First-principles data

V3Cr2B6 (Cmmm), (131) surface, no spin; PBEsol; surface energy σ: 3.16 J/m^2
hexagonal Nb₃AlC₂ (niobium aluminum carbide) (P6₃/mmc), spin-orbit: if heavy; r2SCAN; 300 K resistivity of 8-nm-wide square nanowires from r2SCAN, corrected for spin-orbit interaction where applicable: 81.3 μΩ-cm